{"formula": "Cr(CO)6 adsorbed on α-cristobalite SiO2(101) with 4.9 single silanols per nm²", "case": "coverage 0.61 per nm², intact", "xc": "rev-vdW-DF2//r²SCAN+rVV10", "remark": "the same calculation in r2SCAN+rVV10 missed its lab check", "adsorption energy (negative if bound) [eV]": -0.42}